Calculated properties

| Formula | Symmetry | Case | Functional | Remark | Result |
|---|---|---|---|---|---|
| V5Mo4Rh | P4/mmm | (101) surface, 8.9 Å film | DFT (r2SCAN) | - | electronic DOS in a window of about ±0.2 eV centered on the Fermi energy 0.886 states/eV per atom |
| monoclinic Ni2Co2Ru | C2/m | - | hybrid DFT (HSE06) | - | electronic DOS in a window of about ±0.2 eV centered on the Fermi energy 0.452 states/eV per atom; spin polarization near EF -33.46 %; maximum local spin moment 2.108 μB |
| ScNiSi3 | Cmmm | (100) surface, 7.6 Å film | hybrid DFT (HSE06) | - | electronic DOS in a window of about ±0.2 eV centered on the Fermi energy 0.307 states/eV per atom |
| Ni5Al3 | Pbam | (100) surface, 12.4 Å film | DFT-PBEsol | - | electronic DOS in a window of about ±0.2 eV centered on the Fermi energy 0.521 states/eV per atom |
| tetragonal SnLaMg | P4/nmm | - | r2SCAN+SOC | - | electronic DOS in a window of about ±0.2 eV centered on the Fermi energy 0.863 states/eV per atom |
| hexagonal WTaCN (11-20) | P-6m2 | 7.3 Å film | optB88-vdW | - | electronic DOS in a window of about ±0.2 eV centered on the Fermi energy 0.561 states/eV per atom |
| Hf4AuZnC2 | P-6m2 | (11-20) surface, 4.9 Å film | DFT-PBEsol | - | electronic DOS in a window of about ±0.2 eV centered on the Fermi energy 0.786 states/eV per atom |
| hexagonal In3Mg4 (0001) | P6_3/m | 10.6 Å film | DFT-PBEsol | doubtful | electronic DOS in a window of about ±0.2 eV centered on the Fermi energy 0.307 states/eV per atom |
| Ag6La5Sr | - | (010) surface slab, about 8 Å thick ({110} on the underlying cubic axes), with Mg for the outermost Ag | MS-PBEl | doubtful | electronic DOS in a window of about ±0.2 eV centered on the Fermi energy 1.194 states/eV per atom |
| orthorhombic InMgSr3 (0 0 1) | Cmcm | 5.8 Å film | DFT (r2SCAN) | - | electronic DOS in a window of about ±0.2 eV centered on the Fermi energy 0.747 states/eV per atom |
| tetragonal ZnAgMg2Ba (1 0 0) | I4mm | 6.8 Å film | MS0 | doubtful | electronic DOS in a window of about ±0.2 eV centered on the Fermi energy 0.752 states/eV per atom |
| tetragonal Cu4Pt5Mo (1 1 0) | P4/mmm | 7.8 Å film | vdW-DF-cx | - | electronic DOS in a window of about ±0.2 eV centered on the Fermi energy 0.764 states/eV per atom |
| full-Heusler AlCo2Mn (1 1 0) | - | 6.0 Å film | DFT-PBEsol | - | electronic DOS in a window of about ±0.2 eV centered on the Fermi energy 1.010 states/eV per atom; spin polarization near EF 11.17 %; maximum local spin moment 3.064 μB |
| Hf2NbTe6 | C2/m | sheet, 1 layer | rVV10 | - | electronic DOS in a window of about ±0.2 eV centered on the Fermi energy 0.552 states/eV per atom |
| LaPtGe2 | Cmcm | (001) surface, 8.8 Å film | HISS | - | electronic DOS in a window of about ±0.2 eV centered on the Fermi energy 0.310 states/eV per atom |
| GaPdSc | - | (001) surface slab, about 8 Å thick, with In for the outermost Ga | hybrid DFT (HSE06) | - | electronic DOS in a window of about ±0.2 eV centered on the Fermi energy 0.551 states/eV per atom |
| tetragonal In5Hf2 (1 0 0) | P4/mbm | 15.3 Å film | r2SCAN+SOC | - | electronic DOS in a window of about ±0.2 eV centered on the Fermi energy 0.669 states/eV per atom |
| TiRhAs | P-62m | (10-10) surface, 22.3 Å film | OFR2 | - | electronic DOS in a window of about ±0.2 eV centered on the Fermi energy 0.670 states/eV per atom |
| D022 Pd3V | I4/mmm | - | BLYP | not the ground state | electronic DOS in a window of about ±0.2 eV centered on the Fermi energy 0.978 states/eV per atom; average Fermi velocity 2.750 10⁵ m/s; spin polarization near EF 48.71 %; maximum local spin moment 1.293 μB |
| tetragonal ZnRh5 (1 0 1) | P4/mmm | 5.2 Å film | r2SCAN+D3(BJ)-ATM | - | electronic DOS in a window of about ±0.2 eV centered on the Fermi energy 1.513 states/eV per atom |
| tetragonal In4Rh (0 0 1) | P4/mmm | 6.0 Å film | TASK | - | electronic DOS in a window of about ±0.2 eV centered on the Fermi energy 0.874 states/eV per atom |
| orthorhombic CuSc2Se (0 1 0) | Cmcm | 10.5 Å film | HISS | - | electronic DOS in a window of about ±0.2 eV centered on the Fermi energy 0.382 states/eV per atom |
| tetragonal Ir3Si | I4/mcm | - | vdW-DF2 | - | electronic DOS in a window of about ±0.2 eV centered on the Fermi energy 0.579 states/eV per atom |
| TiVO3 | P21/m | - | DFT (r2SCAN) | - | electronic DOS in a window of about ±0.2 eV centered on the Fermi energy 0.349 states/eV per atom; spin polarization near EF 47.79 %; maximum local spin moment 0.249 μB |
| rhombohedral trinickel diselenide (0001) | R32 | 4.7 Å film | DFT (LDA) | - | electronic DOS in a window of about ±0.2 eV centered on the Fermi energy 1.440 states/eV per atom |
| tetragonal Ni2PtZr2 (1 0 0) | P4/mbm | 10.3 Å film | vdW-DF3-opt1 | - | electronic DOS in a window of about ±0.2 eV centered on the Fermi energy 0.756 states/eV per atom |
| tetragonal W3Nb2Ta (1 0 1) | P4/mmm | 12.2 Å film | hybrid DFT (HSE06) | - | electronic DOS in a window of about ±0.2 eV centered on the Fermi energy 0.721 states/eV per atom |
| rhombohedral Sc2TeS (11-20) | R3m | 3.8 Å film | v2-sregTM | - | electronic DOS in a window of about ±0.2 eV centered on the Fermi energy 1.002 states/eV per atom |
| trigonal Sn2Ir2Mg (0001) | P-3m1 | 10.8 Å film | TM | - | electronic DOS in a window of about ±0.2 eV centered on the Fermi energy 0.466 states/eV per atom |
| rhombohedral SnAsTe3 | R3m | two-dimensional (2D) nanosheet, 1 layer | hybrid DFT (HSE06) | - | electronic DOS in a window of about ±0.2 eV centered on the Fermi energy 0.430 states/eV per atom |
| Hf3TaFe4 | P4/mmm | (110) surface, 4.3 Å film | DFT (r2SCAN) | - | electronic DOS in a window of about ±0.2 eV centered on the Fermi energy 1.004 states/eV per atom; spin polarization near EF -41.74 %; maximum local spin moment 2.314 μB |
| BiSc3Te2 | - | (001) surface slab, about 12 Å thick (on the ordered crystal's own axes), with S for the outermost Te | hybrid DFT (HSE06) | - | electronic DOS in a window of about ±0.2 eV centered on the Fermi energy 0.621 states/eV per atom |